compound; functional; interfacial work of separation [J/m2]; shortest interfacial contact distance [Å]; interfacial dipole [eV]
cubic ZnGa2O4(110)/orthorhombic BaZnF4(010); r2SCAN+rVV10; 0.86; 2.12; 1.18